DFT results

PET-OMat-S (machine-learned potential) predicts that LaZn2AlAs (lanthanum zinc aluminum arsenide) in P4/nmm has an elastic constant C44 of 27.50 GPa, a Poisson's ratio (Hill average) of 0.350, a longitudinal speed of sound in a polycrystal of 4.044 km/s, a transverse speed of sound in a polycrystal of 1.942 km/s and an elastic Debye temperature of 236.6 K.
PET-OMat-S (machine-learned potential) predicts that ZrVTe8 (zirconium vanadium telluride) in P422 has an elastic constant C44 of 14.31 GPa.
PET-OMAD-S (machine-learned potential) gives AuScO2 (gold scandium oxide) in R-3m an elastic constant C44 of 14.42 GPa and a Poisson's ratio (Hill average) of 0.381.
RPBE predicts that Fe in Fm-3m (remark: doubtful) has an elastic constant C44 of 229.8 GPa, a Poisson's ratio (Hill average) of 0.245, a longitudinal speed of sound in a polycrystal of 7.388 km/s, a transverse speed of sound in a polycrystal of 4.292 km/s and an elastic Debye temperature of 648.7 K. Experiment gives Fe (Im-3m) a Poisson's ratio of 0.28 (welded), a longitudinal speed of sound of 5920 m/s (acoustic wave velocities) and a transverse speed of sound of 3.23 km/s (polycrystal, 293 K). Experiment gives Fe (α, Im-3m) a Debye temperature of 470 K (bulk).
MACE-MPA-0 (machine-learned potential) predicts that MgZn2Se3 (magnesium zinc selenide) in P3m1 has an elastic constant C44 of 18.60 GPa.
PET-OMAD-S (machine-learned potential) predicts that Hf3Sn3N8 (hafnium tin nitride) in R-3m has an elastic constant C44 of 62.32 GPa, a Poisson's ratio (Hill average) of 0.307, a longitudinal speed of sound in a polycrystal of 5.809 km/s, a transverse speed of sound in a polycrystal of 3.067 km/s and an elastic Debye temperature of 432.4 K.
PBEsol gives ordered PbHf0.5Ti0.5O3 in Fm-3m an elastic constant C44 of 58.06 GPa.
PET-OMAD-S (machine-learned potential) predicts that CdZnTiSe4 in I-4 has an elastic constant C44 of 14.29 GPa, a Poisson's ratio (Hill average) of 0.316, a longitudinal speed of sound in a polycrystal of 3.051 km/s, a transverse speed of sound in a polycrystal of 1.583 km/s and an elastic Debye temperature of 179.7 K.
PET-OMat-S (machine-learned potential) gives GeSi11C2 in R3m an elastic constant C44 of 55.55 GPa, a Poisson's ratio (Hill average) of 0.244, a Vickers hardness (empirical estimate) of 8.733 GPa, a longitudinal speed of sound in a polycrystal of 7.902 km/s, a transverse speed of sound in a polycrystal of 4.598 km/s and an elastic Debye temperature of 584.0 K.
PET-OMAD-S (machine-learned potential) gives ordered AlP0.75As0.25 in R3m an elastic constant C44 of 35.84 GPa.
PET-MAD-S 1.6 (machine-learned potential) predicts that wurtzite GaAs in P63mc has an elastic constant C44 of 33.18 GPa, a Poisson's ratio (Hill average) of 0.238, a Vickers hardness (empirical estimate) of 6.085 GPa, a longitudinal speed of sound in a polycrystal of 4.723 km/s, a transverse speed of sound in a polycrystal of 2.768 km/s and an elastic Debye temperature of 322.1 K. Measurements on GaAs (F-43m) find a longitudinal speed of sound of 5150 m/s and a transverse speed of sound of 3.35 km/s (300 K). Measurements on GaAs (sphalerite, F-43m) find a Poisson's ratio of 0.29 and a Knoop hardness of 7.5 GPa (single crystal, 25 g load, varies with orientation). Measurements on GaAs (zincblende, F-43m) find a Debye temperature of 345 K (0 K, from elastic constants).
PET-OMat-S (machine-learned potential) gives Fe4CoPt5 in P4/mmm an elastic constant C44 of 181.3 GPa, a Poisson's ratio (Hill average) of 0.207, a longitudinal speed of sound in a polycrystal of 4.866 km/s, a transverse speed of sound in a polycrystal of 2.958 km/s and an elastic Debye temperature of 413.6 K.
MACE-MPA-0 (machine-learned potential) gives LaAg3Si2 (lanthanum silver silicide) in P6/mmm an elastic constant C44 of 33.71 GPa.
PET-OMat-S (machine-learned potential) predicts that the Ru-Ir-Co compound Ru3IrCo3 in P3m1 has an elastic constant C44 of 108.9 GPa.
GFN1-xTB (tight binding) predicts that Sn in I4/mmm has an elastic constant C44 of 14.67 GPa, a Poisson's ratio (Hill average) of 0.396, a Vickers hardness (empirical estimate) of 1.774 GPa, a longitudinal speed of sound in a polycrystal of 3.543 km/s, a transverse speed of sound in a polycrystal of 1.470 km/s and an elastic Debye temperature of 149.6 K. As measured, Sn (I41/amd) has a Knoop hardness of 7.1 kgf/mm² (100 g load, mechanically polished), a longitudinal speed of sound of 3.32 km/s (293 K, isotropic solid) and a transverse speed of sound of 1.67 km/s (293 K, isotropic solid). As measured, Sn (white, I41/amd) has a Debye temperature of 195 K. As measured, Sn (β (white), I41/amd) has a Poisson's ratio of 0.332.
PET-OMat-S (machine-learned potential) predicts that the Th-Cu compound Th2Cu in I4/mcm has an elastic constant C44 of 24.76 GPa, a Poisson's ratio (Hill average) of 0.376, a longitudinal speed of sound in a polycrystal of 2.796 km/s, a transverse speed of sound in a polycrystal of 1.246 km/s and an elastic Debye temperature of 141.9 K.
LDA predicts that TiAs (titanium arsenide) in Fm-3m has an elastic constant C44 of 44.27 GPa, a Poisson's ratio (Hill average) of 0.273, a longitudinal speed of sound in a polycrystal of 6.137 km/s, a transverse speed of sound in a polycrystal of 3.429 km/s and an elastic Debye temperature of 447.3 K.
PET-MAD-S 1.6 (machine-learned potential) gives Pd2SrAsGe in I4mm an elastic constant C44 of 40.20 GPa, a Poisson's ratio (Hill average) of 0.319, a longitudinal speed of sound in a polycrystal of 4.080 km/s, a transverse speed of sound in a polycrystal of 2.103 km/s and an elastic Debye temperature of 259.0 K.
PET-OMAD-S (machine-learned potential) predicts that BeHg2Mg2Te5 (beryllium mercury magnesium telluride) in R3m has an elastic constant C44 of 10.93 GPa.
PET-OMat-S (machine-learned potential) predicts that La3FeAl2O9 (lanthanum iron aluminum oxide) in P4/mmm has an elastic constant C44 of 124.5 GPa, a Poisson's ratio (Hill average) of 0.206, a longitudinal speed of sound in a polycrystal of 6.845 km/s, a transverse speed of sound in a polycrystal of 4.163 km/s and an elastic Debye temperature of 611.6 K.
PET-OMAD-S (machine-learned potential) predicts that SrRbBr2I in P4/mmm has an elastic constant C44 of 2.75 GPa.
PBE+D3(BJ) predicts that Cs2Rb2PI in R-3m has an elastic constant C44 of 4.08 GPa, a Poisson's ratio (Hill average) of 0.332, a longitudinal speed of sound in a polycrystal of 2.038 km/s, a transverse speed of sound in a polycrystal of 1.021 km/s and an elastic Debye temperature of 90.85 K.
PBEsol gives Sb2Ti2O7 in Fd-3m an elastic constant C44 of 69.54 GPa, a Poisson's ratio (Hill average) of 0.314, a longitudinal speed of sound in a polycrystal of 7.084 km/s, a transverse speed of sound in a polycrystal of 3.690 km/s and an elastic Debye temperature of 538.4 K.
RPBE predicts that Li2AgSn in Fm-3m has an elastic constant C44 of 39.06 GPa and a Poisson's ratio (Hill average) of 0.287.